Computed values

Formula	Space group	Case	Method	Remark	γ_surf [J m-2]
Mg2TaN3	C2/c	(110) surface, 5.0 Å film	PBEsol	-	1.50
monoclinic Ba₂Mg₃Pt₂	C2/m	(110) surface plane, 4.0 Å thick	PBEsol	-	0.71
monoclinic AuAg₃	C2/m	(010) surface plane, 8.6 Å thick	SOGGA	doubtful: it includes the strain energy of another functional's geometry	1.29
orthorhombic IrIn₃	Pnma	(110) surface plane, 13.9 Å thick	r2SCAN+SOC	doubtful: it includes the strain energy of another functional's geometry	0.89
Ga2BAs2Sb	Imm2	(100) surface, 9.7 Å film	PET-MAD-S 1.6 (machine-learned potential)	-	0.74
cubic HfNH	F4̄3m	(110) surface plane, 10.4 Å thick	r2SCAN	-	1.62
Ta2Nb5	R-3m	(0001) surface, 13.3 Å film	vdW-DF-C09	doubtful: it includes the strain energy of another functional's geometry	3.15
tetragonal VNiGa	I4mm	(110) surface plane, 15.1 Å thick	LDA	doubtful: it includes the strain energy of another functional's geometry	2.17